First-principles data

We ran r2SCAN, with a core hole on ScNi₄Tl (F-43m) (element: Ni) and found that its average Ni 2p3/2 core-electron binding energy (CEBE) in the core-hole approach is 852.26 eV and its range of Ni 2p3/2 core-level binding energies across sites is 0.00 eV.